Computed values

1. ordered Ga0.75Al0.25Se0.625S0.375 [P3m1, #156]: r2SCAN+D3(BJ) m_h* (harmonic average over directions) 0.572 m₀
2. Ca3SbBrCl2 [P4/mmm, #123]: DFT-r2SCAN m_h* (harmonic average over directions) 0.390 m₀, G_VRH 22.77 GPa, Young's modulus (Voigt–Reuss–Hill average) 55.98 GPa, second-order elastic constant C11 80.67 GPa, second-order elastic constant C12 10.13 GPa
3. SnPbS2 [Amm2, #38], lattice fixed to that of PbSnSe2: r2SCAN+rVV10 (remark: doubtful) m_h* (harmonic average over directions) 0.321 m₀
4. ordered Ba0.5Sr0.5ZrAs2O8 [C2/m, #12], strained +3.6% in shear between [010] and [001]: DFT-PBEsol (remark: doubtful: the differences between the cells may be largely numerical noise or rounding) m_h* (harmonic average over directions) 3.948 m₀
5. ordered Cs0.5Na0.5Br [P4/nmm, #129], (001) plane strained biaxially by -0.75%: DFT-r2SCAN (remark: doubtful) m_h* (harmonic average over directions) 1.306 m₀
6. wolframite-type MgWO4 [P2/c], +0.5% biaxial strain in the (001) plane: BLYP (remark: doubtful) m_h* (harmonic average over directions) 3.785 m₀
7. SnKAs [P63mc, #186], (10-10) plane strained biaxially by +1%: DFT-r2SCAN m_h* (harmonic average over directions) 0.373 m₀, energy relative to the unstrained structure 1.065 meV atom⁻¹, mean biaxial stress (tension positive) 0.560 GPa
8. ordered Mg0.2Cd0.4Hg0.4S [R3m, #160], P = 8 GPa: DFT-r2SCAN m_h* (harmonic average over directions) 0.322 m₀
9. La3Au3Sb4 [I-43d]: DFT-r2SCAN m_h* (harmonic average over directions) 0.606 m₀
10. Cu3YLa2O6 [C2/m, #12], under biaxial strain of +3% in the (001) plane, other dimensions fixed: DFT-PBEsol (remark: doubtful) m_h* (harmonic average over directions) 1.945 m₀
11. Li2SrO2 [I41/amd, #141]: DFT-r2SCAN m_h* (harmonic average over directions) 1.697 m₀
12. C16H10ZnN4O2 [P-1, #2]: DFT (LDA) m_h* (harmonic average over directions) 2.659 m₀
13. LiHTe [Pmc21], +0.75% biaxial strain in the (100) plane: DFT-PBEsol m_h* (harmonic average over directions) 0.565 m₀, energy relative to the unstrained structure 0.136 meV atom⁻¹, mean biaxial stress (tension positive) 0.177 GPa
14. zircon-type HfSiO4: DFT-r2SCAN m_h* (harmonic average over directions) 2.287 m₀
15. SnAsO4F [C2/m]: DFT-PBEsol m_h* (harmonic average over directions) 2.671 m₀
16. C8H6Se2 [P21/c, #14], P = 4 GPa: rVV10 m_h* (harmonic average over directions) 1.528 m₀
17. CaGe2S3 [I4/mmm, #139], lattice fixed to that of CaSn2S3: TASK m_h* (harmonic average over directions) 0.196 m₀
18. C6H16I2N2Pd [C2/c], at 1 GPa: r2SCAN-L (remark: doubtful) m_h* (harmonic average over directions) 2.226 m₀
19. C18H8B2N4O4 [P-1, #2], P = 1 GPa: r2SCAN+rVV10 (remark: doubtful) m_h* (harmonic average over directions) 0.974 m₀
20. Bi2Sb2Se3Te3 [R-3m], R-3m order with 20% unlike pairs: AK13 m_h* (harmonic average over directions) 0.302 m₀
21. BaS [Pm-3m], at 1.5 GPa: GLLB-SC (remark: doubtful) m_h* (harmonic average over directions) 0.518 m₀
22. α-KrF2: HSE06+D3 (remark: doubtful) m_h* (harmonic average over directions) 4.168 m₀
23. C10H5ClO3 [P-1, #2]: rVV10 (remark: doubtful) m_h* (harmonic average over directions) 6.384 m₀
24. MgSn3O4 [I4mm], +1.2% shear strain between [110] and [001]: rev-vdW-DF2 m_h* (harmonic average over directions) 0.921 m₀, energy relative to the unstrained structure 0.125 meV atom⁻¹, τ 0.186 GPa
25. CuInBr4 [I-4]: AM05 (remark: doubtful) m_h* (harmonic average over directions) 3.244 m₀
26. ordered AlP0.5Sb0.5 [I-42d, #122], under uniaxial strain of -1.6% in the [100] direction: GLLB-SC m_h* (harmonic average over directions) 0.346 m₀
27. Mg2TlCsSb2 [P-3m1, #164]: TASK m_h* (harmonic average over directions) 0.545 m₀
28. BiSbTe2Se2 [Cm, #8]: DFT-PBEsol (remark: doubtful) m_h* (harmonic average over directions) 0.130 m₀
29. ilmenite-type MgGeO3 [R-3, #148], -1.5% strain along the [1-100] axis, no transverse cell relaxation: DFT-PBEsol (remark: doubtful) m_h* (harmonic average over directions) 1.616 m₀
30. gamma-TeO2 [P212121], +2.25% shear strain between [010] and [100]: DFT (LDA) m_h* (harmonic average over directions) 3.740 m₀
31. ordered LiIn0.5Ga0.5S0.5Se1.5 [P1, #1]: DFT-PBEsol m_h* (harmonic average over directions) 0.484 m₀
32. ZrHf2S5Se [P3m1, #156]: r2SCAN+D3(BJ) m_h* (harmonic average over directions) 0.334 m₀, median photon energy of the optical transitions 4.609 eV